First-principles data

Formula  Symmetry  System  Method  Remark  Result
amorphous In-Ga-Zn oxide (In:Ga:Zn = 4:2:3)  -  O atom (bonded to 3 In and 1 Zn; 2.92 Å from the defect) at an O vacancy (charge +2; the missing O was bonded to 4 In; nearest metals In at 2.3 Å, In at 2.5 Å, In at 2.6 Å, Zn at 3.2 Å and In at 3.4 Å)  LAK on r2SCAN geometries  such values missed their lab check; a learned potential made the glass  ¹⁷O quadrupole coupling constant (C_Q) 1.82 MHz
low-cristobalite SiO2(101) with 4.9 single silanol groups per square nanometre  -  reaction O-Ni(C5H5)* + HCOOH → O-Ni(O2CH)* + CpH (co-reactant's ligand exchange; following O-H* + NiCp2 → O-Ni(C5H5)* + CpH; the grafted Ni is bonded to one O of the surface), in-plane supercell area 1.63 nm²  transition-state theory on rev-vdW-DF2//r2SCAN+rVV10  r2SCAN+rVV10 missed its lab check on barriers; a barrierless path may exist; a higher saddle may lie on the way; a spin crossing wasn't calculated; the products lie above the transition state  log10 r (r in s⁻¹ per free site), from the gas phase at 1 Torr and 100 °C 2.2; log10 r (r in s⁻¹ per free site), from the gas phase at 1 Torr and 200 °C 1.7; log10 r (r in s⁻¹ per free site), from the gas phase at 1 Torr and 300 °C 1.4; log10 r (r in s⁻¹ per free site), from the gas phase at 1 Torr and 400 °C 1.2; common logarithm of the rate constant in s⁻¹ for the adsorbed reactant to cross the barrier at 100 °C 5.5; common logarithm of the rate constant in s⁻¹ for the adsorbed reactant to cross the barrier at 200 °C 6.9
Si(100)-(2×1), with one H on each dimer atom  -  etch step (*Si)2(*SiH)Si• + SF4(g) → (*Si)2(*SiH)SiF + SF3(g) (the dangling bond taking F from SF4), 1.18 nm² cell  r2SCAN+rVV10  a structure isn't fully relaxed  zero-point contribution to ΔE_rxn from separated reactants to separated products -0.04 eV
Fe(110) with a single adatom  -  reaction Fe(CH3COO)* + CH3COOH(g) → Fe(CH3COO)2* + 0.5 H2(g) at the added Fe atom (originally bonded to 4 Fe), 1.44 nm² slab cell  r2SCAN+rVV10  not checked against measurements; a state may be metastable  energy of reaction for ligand uptake -2.11 eV
the reactant complex of the gas-phase ligand exchange RhCl(CO)2 + Ga(CH3)3 → Rh(CH3)(CO)2 + Ga(CH3)2Cl  -  singlet  ωB97X-D3(BJ)  -  Ga–Cl separation for the bond created by the reaction 3.42 angstrom; MBO of the Ga–Cl bond that forms in the reaction 0.00
aqueous-phase reaction of F⁻ with Si(SiH3)(SnH3)(OH)-H (SiGeSn cluster model) that breaks the Si-H bond  -  plus 3 explicit H2O, etchant conc. 1 M, proceeding associatively  LC-ωPBE-D3(BJ)/SMD//B3LYP-D4  this method missed its lab check  Gibbs free energy of association of the separated reactants into the reactant complex at 25 °C 21.5 kJ mol⁻¹; Gibbs energy of the addition intermediate at 25 °C measured from the isolated reactants 40.5 kJ mol⁻¹; relative Gibbs free energy of transition state 2 at 25 °C (Si–H bond cleavage plus 3 H transfers, separated reactants = 0) 94.9 kJ mol⁻¹; G(product complex) − G(separated reactants) at 25 °C -29.6 kJ mol⁻¹
W(110) with 0.5 ML O in threefold hollows, (2×1)  -  band of the C-H stretch of CH3 bonded to N (mixed with the symmetric C-H stretch of CH3 bonded to Si; the higher in wavenumber of 2 such; one mode per cell) at the reacting site after the step SiMe3(NMe2) → SiMe3* + NMe2*, 1.1 nm² per periodic cell  PBEsol  such values missed their lab check in r2SCAN+rVV10; the product may have lower forms  harmonic wavenumber 2925 cm-1
borosilicate glass with an atomic ratio B:Si = 4:15 (modeled as Si30B8O72)  -  reaction B-O + H2 → B-H + H-O of one molecule with one B-O bond, one representative 1.36 Å B–O bond in a 149° B–O–Si linkage, with 3 O ligands on the attacked B and 1 B and 1 Si on the leaving O  transition-state theory on r2SCAN+rVV10  not checked against measurements; the glass is a bond-switching model; no tunnelling or back reaction  log10 prefactor (s⁻¹, incl. ZPE term, 25 °C) 9.5; lg k at 400 °C (rate constant k in s⁻¹, reactant molecule already beside the bond) -6.4; log10 per-bond rate (s⁻¹, equilibrated with 1 bar of gas, 400 °C) -9.3; log10 prefactor (s⁻¹, incl. ZPE term, 400 °C) 9.5; lg k at 900 °C (rate constant k in s⁻¹, reactant molecule already beside the bond) 0.2; log10 per-bond rate (s⁻¹, equilibrated with 1 bar of gas, 900 °C) -2.6
cubic RuSi  Pm-3m  sheared along [100] on (001), cell otherwise free to relax  PBEsol  past the first instability in r2SCAN  true (Cauchy) shear stress when sheared by 35% 25.1 GPa
reaction Rh(MeCp)(chd)* → Rh(MeCp)* + chd* on Rh(111) precovered with 10.2 H per nm²  -  1.57 nm² cell, chd: 1,3-cyclohexadiene  harmonic transition-state theory on RPBE//rev-vdW-DF2  the saddle is mainly another motion than the bond's breaking; may be too fast, as any rise to the separated fragments isn't counted; the reactant is unbound in this method, so this means little  log10 of the forward rate constant in s⁻¹ at 200 °C -3.0; log10 of the forward rate constant in s⁻¹ at 300 °C -0.3; log10 of the forward rate constant in s⁻¹ at 400 °C 1.6
amorphous In-Ga oxide (In:Ga = 3:1)  -  O atom (bonded to 3 In and 1 Ga; 3.91 Å from the defect) at interstitial H (charge -1; as H on metal; nearest metals In at 1.7 Å, In at 2.0 Å, In at 3.0 Å, In at 3.3 Å and In at 3.4 Å)  HSE06 on r2SCAN geometries  such values missed their lab check; a learned potential made the glass; usually not the lowest form at this charge  ¹⁷O quadrupole coupling constant (C_Q) -2.51 MHz
zinc-blende InP  -  yttrium-on-indium substitution, minimum-energy configuration at every charge state  DD-r2SCAN  -  isotropic elastic dipole in charge state 0 (positive for lattice expansion) 5.1 eV
bare Ge(001)-2×1 surface  -  reaction S (adatom) + Ge (top layer) → S (top layer) + Ge (adatom) (an adatom's exchange into the top layer), in-plane supercell area 2.56 nm²  rev-vdW-DF2//r2SCAN+rVV10  not checked against measurements  activation energy Ea 0.93 eV; reverse reaction barrier measured from an intermediate 0.70 eV
α-Al2O3 (0001) (hydroxylated, bridging OH: 15.3 nm⁻²)  -  C atom (in C4H10AlO; bonded to 2 H, O and C) of the adsorbed product of the step O-AlEt2* + H2O2 → O-AlEt(OEt)* + H2O (earlier: AlEt3 monomer binds at O-H and loses Et as C2H6), 0.73 nm⁻² coverage  r2SCAN+rVV10  the product may have lower forms  C-H bond distance 1.10 angstrom; C-O bond distance 1.41 angstrom; carbon–carbon bond length 1.52 angstrom; height above the topmost non-hydrogen atom of the adsorbate-free surface 3.4 angstrom
reaction SiH3N(CH3)2* → N(CH3)2* + SiH3* on Si-terminated C54-TiSi2(111) precovered with 4.4 CH3CH(CH3)O per nm²  -  slab cell with a surface area of 1.36 nm²  harmonic transition-state theory on RPBE//rev-vdW-DF2  the layer has a lower arrangement that the search missed; the surface itself rearranges; counts from the reactant's rearranged layer; the top may be too high, as its layer is in a higher form than the reactant's; the search may have missed a lower arrangement of the layer; may be too fast, as any rise to the separated fragments isn't counted  log10 of the reactive sticking coefficient at 300 °C, neglecting site blocking by the layer -44.5
tetragonal HfSiO4  I41/amd  defect pair of an aluminum-on-silicon substitution and a fluorine-on-oxygen substitution, charge -1, spin 1/2, about Cs symmetry, nucleus: O with 1 Si at 1.60 Å and 2 Hf at 2.18 to 2.19 Å, 2.18 Å from the atom with the most spin, mean of 2 alike  HSE06  this charge is never the stable one  ¹⁷O isotropic hyperfine coupling constant 7.66 MHz; A_dip(¹⁷O) (A∥ = A_iso + 2A_dip) -1.76 MHz; Voronoi spin population of the atom 0.047 electrons; s-projected spin magnetization within the atom's PAW sphere -0.001 electrons
amorphous In-Zn mixed oxide with a molar In-to-Zn ratio of 5:1  -  O atom (bonded to 4 In; 3.49 Å from the defect) at an O vacancy holding one H (charge +1; as H on metal; the missing O was bonded to 3 In and 1 Zn; nearest metals In at 2.1 Å, In at 2.2 Å, In at 2.6 Å, Zn at 3.3 Å and In at 3.4 Å)  LAK on r2SCAN geometries  such values missed their lab check; a learned potential made the glass  ¹⁷O quadrupole coupling constant (C_Q) 1.66 MHz
monoclinic ZrO2  -  defect pair of a carbon-on-oxygen substitution and a tantalum-on-zirconium substitution, minimum-energy configuration at every charge state  DD-r2SCAN  not checked against measurements  lowest eigenvalue of the elastic dipole tensor in charge state -1, with the Fermi level at the VBM (positive for lattice expansion) -1.8 eV; elastic dipole P_mid (intermediate eigenvalue, positive for outward expansion of the crystal), charge -1, EF = VBM 1.9 eV; highest principal component of the elastic dipole tensor, P_max (charge state -1, Fermi level at the valence band maximum, positive for expansion of the host) 5.4 eV
gaseous Sb(NHMe)3  -  name: tris(methylamido)antimony  PBE0-D3(BJ)//ωB97X-D3(BJ)  not checked against measurements; the ion is at best metastable  electron affinity (adiabatic) -0.32 eV; vertical electron detachment energy of the anion 0.79 eV
SrZrO3 (perovskite, 8 f.u.) with 1 Ga-for-Zr and 1 Ta-for-Zr substitutions  -  lowest-energy arrangement found, stress-free, space group P-1, pseudocubic axes with a ≤ b ≤ c, single domain at 0 K, clamped strain  LDA  the same calculation in r2SCAN+rVV10 missed its lab check  orientationally averaged static dielectric constant 36.2; a-axis static dielectric constant 35.3; b-axis static dielectric constant 33.2; c-axis static κ 40.1
ferroelectric orthorhombic (Pca2_1) Hf0.5Zr0.5O2(111) sandwiched between short-circuited Pt(111) electrodes  -  6 cation planes thick, ordered alloy, fcc Pt strained to fit the film, abrupt single-domain model, polarization counted from cubic fluorite, with La in place of all the outermost cations and 1/2 O removed for each outermost cation at its top interface, polarized away from the top interface, planes counted from the interface that the polarization points away from  r2SCAN+rVV10  not checked against measurements  out-of-plane polar cation–anion displacement in cation layer 2 0.12 angstrom; out-of-plane polar cation–anion displacement in cation layer 3 0.13 angstrom; out-of-plane polar cation–anion displacement in cation layer 4 0.13 angstrom; out-of-plane polar cation–anion displacement in cation layer 5 0.13 angstrom; out-of-plane polar cation–anion displacement in cation layer 6 0.19 angstrom
HfZrO4  Pc  Al on Zr's site next to Sc on Hf's site, polar orthorhombic phase, Hf and Zr in alternate (001) planes, charge -1, spin 1/2, about C1 symmetry, nucleus: O with 1 Al at 1.94 Å, 1 Sc at 2.41 Å and 1 Zr at 2.41 Å, with the most spin  r2SCAN on HSE06 geometries  this charge is never the stable one  ¹⁷O quadrupolar coupling constant CQ -12.8 MHz; Voronoi spin population of the atom 0.794 electrons
aqueous H2O2/HCl oxidation of the edge Si(OH)F-Si bond on an H-terminated Si10 cage representing Si(100)  -  microsolvated by 3 additional waters, 1 M etchant with its components preassociated, oxidation via a stepwise route  ωB97M-V/SMD//B3LYP-D4  this method missed its lab check  Gibbs free energy of association of the separated reactants into the reactant complex at 25 °C 14.2 kJ mol⁻¹; Gibbs energy of the addition intermediate at 25 °C measured from the isolated reactants 53.0 kJ mol⁻¹; Gibbs free energy change from the free reactants to the second transition state (Si–O bond forms as the Si–Si and O–O bonds break, with 2 hydrogen transfers) at 25 °C 70.3 kJ mol⁻¹; G(product complex) − G(separated reactants) at 25 °C -517.0 kJ mol⁻¹
formation of Al(CH3CH(CH2)CH3)2Cl* and Ti(CH3)Cl2* from Al(CH3CH(CH2)CH3)2* and Ti(CH3)Cl3* on the Al termination of Al3Ti(110)  -  -  harmonic transition-state theory on optB88-vdW//rev-vdW-DF2  the same calculation in rev-vdW-DF2 missed its lab check on barriers; only an estimate, as no saddle converged  base-10 logarithm of the per-site forward rate constant in s⁻¹ at 200 °C and unit coverages 7.6; base-10 logarithm of the per-site forward rate constant in s⁻¹ at 300 °C and unit coverages 8.5; base-10 logarithm of the per-site forward rate constant in s⁻¹ at 400 °C and unit coverages 9.2; log10 of the reverse rate constant in s⁻¹ at 300 °C, per site at unit coverages 11.3
tetragonal IrO2  P42/mnm  gallium diffusion via vacancies, substituting for Ir, as a complex with a vacant Ir site  RPBE on r2SCAN geometries  the same calculation in r2SCAN missed its lab check  diffusion activation energy at constant vacancy concentration 4.15 eV
beta-Ga2O3  C2/m  aluminum-on-gallium substitution, neutral defect on the tetrahedral Ga site  r2SCAN + T-matrix  not checked against measurements  first (lowest) phonon-scattering resonance frequency, from phase shifts, whether sharp or broad 5.8 THz
amorphous Ga-Zn mixed oxide with a molar Ga-to-Zn ratio of 2:1  -  Ga atom (bonded to 4 O; 3.58 Å from the defect) at an O vacancy holding one H (charge +1; as H on metal; the missing O was bonded to 3 Ga; nearest metals Ga at 1.8 Å, Ga at 1.9 Å, Ga at 2.8 Å, Ga at 3.5 Å and Ga at 3.7 Å)  LAK on r2SCAN geometries  such values missed their lab check; a learned potential made the glass; includes a lasting rearrangement of the glass  ⁷¹Ga QCC (C_Q) 15.5 MHz
orthorhombic HfO2  Pca21  defect pair of a fluorine-on-oxygen substitution and a fluorine-on-oxygen substitution, charge -1, spin 1/2, on the O site with 3 Hf at a mean 2.10 Å and the O site with 4 Hf at a mean 2.18 Å, about C1 symmetry, nucleus: O with 3 Hf at 2.02 to 2.18 Å, 2.18 Å from the atom with the most spin  HSE06  this charge is never the stable one; the electron may be partly the host's own  oxygen-17 hyperfine interaction tensor eigenvalue closest to zero -9.79 MHz; principal component of A(¹⁷O) with the second-largest magnitude -9.85 MHz; principal component of A(¹⁷O) with the largest absolute value -20.1 MHz; A_iso^core(¹⁷O) 2.30 MHz
amorphous InGaZnO4 (cooled at 270 K/ps)  -  O atom (bonded to 1 In, 1 Ga and 2 Zn; 3.01 Å from the defect) at interstitial H (charge +1; as a hydroxyl; nearest metals Zn at 2.6 Å, In at 2.6 Å, In at 2.7 Å, Zn at 2.9 Å and Ga at 3.2 Å)  LAK on r2SCAN geometries  such values missed their lab check; a learned potential made the glass; includes a lasting rearrangement of the glass  ¹⁷O quadrupole coupling constant (C_Q) -3.13 MHz
pristine AlN(10-10)  -  Hf atom (in C9H17HfN2; bonded to 2 N and 5 C, and to 2 N of the surface) of reacted HfCp(NMe2)3 (split into C9H17HfN2 (on Al and N) and C2H6N (on Al)), 0.59 nm⁻² coverage  r2SCAN on r2SCAN+rVV10 geometries  other products may be lower; less sure, as electrons probably drifted into a level that the hole pulls down  Q_Bader of Hf (final state, incl. core-hole charge) 2.21 e; Bader electrons gained by the adsorbate upon core-hole creation (overestimates the charge transfer) 0.51
hexagonal GaN  -  palladium-on-gallium substitution, neutral defect with 3 unpaired electrons, directionally averaged  r2SCAN + T-matrix and Boltzmann transport  this method missed its lab check; leaves out scattering by the defect's spin or reorientation  critical defect concentration for a 10% drop in κL at room temperature 6.2e+18 cm⁻³; critical defect concentration for a 50% drop in κL at room temperature 1.1e+20 cm⁻³
bare anatase TiO2(101)  -  Al atom (bonded to 2 C and Cl, and to O of the surface) of intact adsorbed AlMe2Cl, coverage 0.86 per nm²  r2SCAN ΔSCF on r2SCAN+rVV10 geometries  its lab check passed, but had no case like this; its calibration, in a metal, may not carry over  Al 2p3/2 binding energy (referenced to the vacuum level of the adsorbate-free surface, calibrated to one measured line) 78.36 eV